gamma-barium pentafluoroaluminate [P2_1, no. 4]; r2SCAN+rVV10; formation energy: -4.11 eV per atom
Nd3GaO6 [Cmc2_1, no. 36]; r2SCAN; κL along a at 300 K (BTE, r2SCAN): 4.41 W/mK; lattice thermal conductivity along the b axis at 300 K (BTE, r2SCAN): 3.77 W/mK; κL along c at 300 K (r2SCAN-BTE): 5.84 W/mK; MFP below which phonons contribute 50% of κ_lat at 300 K (r²SCAN, BTE): 63.7 nm; mean κ_lat at 300 K with no phonon–isotope scattering (r2SCAN phonon BTE): 4.71 W/mK; four-phonon (4ph) share of scattering among the phonons responsible for heat transport at 300 K from the Peierls–Boltzmann equation in r2SCAN: 5.2 %
Nb3SBr6Cl [Cm, no. 8], wavelength: 355, thickness: 2000, diameter: 50, bias: 3, gap: HSE06, bands: semilocal; a photodiode's simulation (drift-diffusion, with HSE06's gap and AMSET on r2SCAN's bands); photodiode f_3dB: 0.17 GHz; QE (λ = 355 nm): 100 %; bandwidth-efficiency product (BEP): 0.17 GHz; photodiode saturation current density: 5.6 A/cm²
Bi2NiO6 [P4_2/mnm, no. 136]; Boltzmann equation in r2SCAN+U (remark: without scattering by spins); lattice thermal conductivity anisotropy κ_max/κ_min at 300 K (r2SCAN+U, BTE): 1.05; lattice thermal conductivity along the least conductive direction at 300 K (BTE, r2SCAN+U): 10.69 W/mK; orientation-averaged phonon thermal conductivity at T = 300 K from r²SCAN+U Boltzmann transport calculations: 10.86 W/mK